Relaxed structures from a DFT study of a free-standing (100) film of 4 cation layers cut from non-polar orthorhombic (Pbcn) HfO2; indexed on a 4.9 × 5.7 × 5.2 Å cell, bare

They can include metastable forms, forms that only their symmetry keeps from distorting, and reference structures, such as a clean host or a free molecule. Many lattices were held, and may come from another functional. Learned potentials proposed many of the starting structures, and made any amorphous part.

A film (8 Hf and 16 O atoms), relaxed in r2SCAN+rVV10:
24
Lattice="5.2045 0 0 0 5.7082 0 0 0 23.4" pbc="T T F"
O 4.826 2.16 6.979
O 0.312 5.013 6.979
Hf 4.423 0.529 8.034
Hf 0.717 3.383 8.033
O 2.431 2.701 8.979
O 2.709 5.555 8.979
O 0.042 1.764 9.436
O 5.099 4.619 9.436
Hf 1.679 0.975 10.366
Hf 3.462 3.829 10.366
O 2.893 2.115 11.453
O 2.249 4.969 11.453
O 0.291 0.736 11.947
O 4.851 3.59 11.947
Hf 4.281 1.876 13.035
Hf 0.861 4.73 13.035
O 2.644 1.086 13.965
O 2.498 3.941 13.964
O 5.034 0.15 14.422
O 0.108 3.004 14.421
Hf 1.821 2.322 15.367
Hf 3.321 5.176 15.367
O 2.225 0.691 16.421
O 2.917 3.545 16.421
